Simulation summary

Formula, Space group, Functional, "Rms displacement at 298 K (As, c) [Å]", "Rms displacement at 298 K (As, perpendicular to c) [Å]"
MgCdSi2As4, I-4, r2SCAN, 0.100, 0.092